Simulation summary

| Compound | Space group | Functional | Calculated lowest direct bandgap [eV] |
|---|---|---|---|
| rubidium tellurate | P21/c | DFT-HSE06 | 4.03 |